Simulation summary

crystal; symmetry; functional; result
CsWNF4; P4cc; r²SCAN; "crystallographic density Dx 4.99 g/cm³; energy of cohesion 4.92 eV per atom"
rhombohedral Rb3(CO3)F; No. 167; r2SCAN+rVV10; "crystallographic density Dx 3.83 g/cm³; E_hull (compound itself excluded from the hull) 5 meV per atom; energy of cohesion 4.63 eV per atom"